Simulation summary

| formula | space group | system | method | remark | result |
|---|---|---|---|---|---|
| Ni(CH3CH(CH2)CH3)(tmeda)Cl adsorbed on Al-terminated NiAl(100) | - | tmeda: tetramethylethylenediamine | r2SCAN+rVV10//rev-vdW-DF2 | the same calculation in rev-vdW-DF2 missed its lab check; some starts fell apart, so it may be short-lived | formation energy with Ni(s), CH4(g), NH3(g), HCl(g) and H2(g) as reference species 7.19 eV |
| Ca/Ta co-doped tetragonal Hf0.5Zr0.5O2 (P42/nmc) with 6.25% Ca and 12.5% Ta on the cation sites | - | stress-free, one quasi-random Hf13Zr13Ta4Ca2O64 cell | r2SCAN+rVV10 | the tetragonal cell is distorted, and is tetragonal only on average | mean Bader net atomic charge on tantalum 3.02 e; mean Bader net atomic charge on hafnium 2.73 e; mean Bader net atomic charge on zirconium 2.69 e; mean Bader net atomic charge on calcium 1.60 e; mean Bader net atomic charge on oxygen -1.34 e |
| clean monoclinic HfO2(001) slab | - | surface Hf atom (bonded to 6 O, and to C of the adsorbate; 0.8 Å below the adsorbate-free surface's top heavy atom) beside reacted AlEt3 (split into C4H10Al (on Hf and O) and C2H5 (on Hf)), coverage 0.95 per nm² | PBEsol ΔSCF on r2SCAN+rVV10 geometries | its lab check passed, but had no case like this; the surface is metastable, as it has a lower form; its calibration, in a metal, may not carry over; other products may be lower; less sure for a transition metal in a compound | binding energy E_b of the hafnium 4f7/2 level with respect to the vacuum level of the surface without adsorbates (calibrated to one measured line) 21.77 eV |
| single Ru adatom on bare rutile TiO2(110) | - | unreacted with the surface | rev-vdW-DF2 | the same calculation in r2SCAN+rVV10 missed its lab check; the intact adatom is only metastable; depends on the slab's thickness | E_b = E_slab + E_atom − E_slab+atom 3.08 eV |
| gas-phase reaction B(CH3)3 + CH3SH → B(CH3)2(SCH3) + CH4 | - | - | ωB97X-D3(BJ) | - | length of the new boron–sulfur bond in the first reaction product 1.79 Å; BO_Mayer(B–S) of the new bond in product 1 1.38; q_B (Hirshfeld, product 1) 0.13 e; newly formed H–C bond distance in product 2 1.10 Å; Mayer bond order of the new H-C bond in the second product 1.00 |
| amorphous In-Ga oxide (In:Ga = 1:1) | - | O atom (bonded to 2 In and 1 Ga; 3.53 Å from the defect) at interstitial H (charge -1; as a hydroxyl; nearest metals Ga at 2.4 Å, In at 2.5 Å, In at 2.6 Å, Ga at 2.6 Å and Ga at 2.8 Å) | HSE06 on r2SCAN geometries | such values missed their lab check; a learned potential made the glass; it may ionize in a larger cell; metals trap two of the electrons, and in HSE06 such forms are almost never as stable as charge +1; includes a lasting rearrangement of the glass | nuclear quadrupole coupling constant C_Q of ¹⁷O 5.88 MHz |
| hexagonal lanthanum oxide | - | Y atom occupying a La lattice site, charge +1, spin 1/2, about C1 symmetry, nucleus: La with 7 O at 2.32 to 2.78 Å, 2.78 Å from the atom with the most spin | DD-PBE0 on HSE06 geometries | - | spin density integrated over the atom's Voronoi cell -0.003 electrons |
| clean (10-10)-oriented AlN surface | - | Cl atom (bonded to 2 Al of the surface) of the adsorbed product of the step TiCl4 → TiCl3* + Cl*, coverage 1.08 per nm² | HSE06 ΔSCF on r2SCAN+rVV10 geometries | its lab check passed, but had no case like this; the product may have lower forms | binding energy E_b of the chlorine 2p3/2 level with respect to the vacuum level of the surface without adsorbates (calibrated to one measured line) 203.51 eV |
| elementary step WCl6* → WCl5* + Cl* on tetragonal WSi2(112) (Si termination) with CH3 pre-adsorbed at 4.8 per nm² | - | 1.24 nm² cell | rev-vdW-DF2 | this method puts whole depositions too far uphill; includes a transfer of charge that depends on the cell, and is probably overstated; an adsorbed state may be short-lived | energy change of the surface reaction, each species adsorbed on its own 0.29 eV |
| Au adatom on free-standing monolayer WSi2N4 | - | - | r2SCAN+rVV10 | such values missed their lab check | (1+/0) thermodynamic transition level above the valence band edge -0.36 eV; (1+/0) thermodynamic transition level below the conduction band edge 2.60 eV; CTL (+1/0) w.r.t. vacuum -5.57 eV; (0/1−) thermodynamic transition level above the valence band edge 0.90 eV; (0/1−) thermodynamic transition level below the conduction band edge 1.35 eV; CTL (0/-1) w.r.t. vacuum -4.32 eV |
| V_O near the interfaces of SiO2 on the two polar faces of 4H-SiC | - | 5.6 Å into the amorphous SiO2 from interface 2, the C face, (000-1), of 4H-SiC against SiO2, total charge 0, reaction: Si-Si + a free H atom → Si• + H-Si, or a bridge of H | HISS | one path at one site in one model; not checked against measurements | initial-state total energy relative to the neutral site and atomic H in vacuum 0.03 eV; saddle-point energy relative to the neutral site and a free H atom 0.19 eV; E_FS relative to neutral site + free H atom -1.12 eV |
| 4H-silicon carbide | - | Mg–Sc defect pair (Mg_Si–Sc_Si), 4H polytype, charge 0, spin 3/2, on the hexagonal site of Si and the quasi-cubic site of Si, about Cs symmetry, nucleus: Si with 4 C at 1.85 to 1.89 Å, 3.49 Å from the atom with the most spin, mean of 2 alike | PBEsol on HSE06 geometries | the ground state is unsure | spin density integrated over the atom's Voronoi cell 0.008 electrons |
| IrO2 | P42/mnm | interstitial Au | RPBE on r2SCAN geometries | not checked against measurements | heat of solution of Au from bulk gold 6.99 eV |
| F-43m BAs with [S_As] = 1.1×10²¹ cm⁻³ (3.12% of As sites) | - | periodic array of neutral dopants, at the undoped r2SCAN lattice, no spin-orbit coupling | TASK on r2SCAN geometries | the same calculation in HSE06 missed its lab check | Fermi level relative to the valence band maximum 1.838 eV; conduction-electron optical mass m_opt 0.372 m₀; unscreened free-carrier plasma energy 2.06 eV |
| a-Al2O3/a-SiO2 interface with a nearby oxygen vacancy | - | 0.5 Å into the amorphous SiO2 from interface 1, total charge 0, reaction: the O vacancy + H2 → 2 H on its cations | RPBE + transition-state theory with a kT/h prefactor | one path at one site in one model; not checked against measurements | log₁₀ of the forward reaction rate (s⁻¹) including zero-point energy at 125 °C -20.4; log₁₀ of the forward reaction rate (s⁻¹) including zero-point energy at 400 °C -6.6; log10 of the reverse-reaction rate per second with zero-point vibrational energy correction, 125 °C -17.9; log10 of the reverse-reaction rate per second with zero-point vibrational energy correction, 400 °C -5.1 |
| (101) face of α-cristobalite (SiO2) bearing 4.9 single silanols (≡Si–OH) per square nanometre | - | reaction O-AlMe2* + Me2NNH2 → O-AlMe(NHNMe2)* + CH4 (co-reactant's ligand exchange; following O-H* + AlMe3 → O-AlMe2* + CH4; the grafted Al is bonded to one O and one OH of the surface), 1.63 nm² cell | HSE06-D3(BJ)//r2SCAN+rVV10 with a ωB97M-V cluster correction | r2SCAN+rVV10 missed its lab check on barriers | activation energy from the adsorbed state 0.99 eV; ΔE‡ relative to separated reactants -0.15 eV; reverse activation energy relative to the adsorbed products 0.74 eV |